At the PET-OMat-S (machine-learned potential) level, RbTlCu2H4 [F-43m] shows a ΔE_f of 0.06 eV atom⁻¹.